{"formula": "Tl-1212 TlBa2PrCu2O7", "xc": "r2SCAN meta-GGA", "distance to the next valence band of its spin [eV]": 0.00}
{"formula": "Li2Ag(CO3)2", "sg": "P-1, triclinic", "xc": "r2SCAN meta-GGA", "distance to the next valence band of its spin [eV]": 0.42}